DFT results

GaIn2PSb2 (I-4m2, No. 119) was studied in DFT (PBEsol), where its volume equals 29.4 Å³/atom.

A neutral Te interstitial in Mo3S3Se2Te (P3m1) (36-atom cell) was studied in rVV10, where its calculated gap between filled and empty levels equals 0.000 eV.